SnGe$_2$S$_5$O (P1, #1) by DFT-r2SCAN -> energy of mixing from SnGe2O6 and SnGe2S6 in the C2 structure 21.87 meV/atom